Calculated properties

r2SCAN+rVV10 with HSE06 band edges run on Bi2Se2S in R3m, Sn_Bi, under growth conditions most conducive to the defect, on the 3a site at (0, 0, 0.2) (remark: further charges may be stable) finished: ΔEf(q = +1) with the Fermi energy at the VBM = -0.38 eV, ΔEf(q = 0) with the Fermi energy at the VBM = 0.47 eV, ΔEf(q = -1) with the Fermi energy at the VBM = 1.15 eV
r²SCAN run on BaNi2Ge2 in Pnma, As in dilute solid solution (remark: it replaces Ge; with a chemical potential of -0.98 eV for the replaced atom) finished: solution energy E_sol (elemental solute reference) = -1.52 eV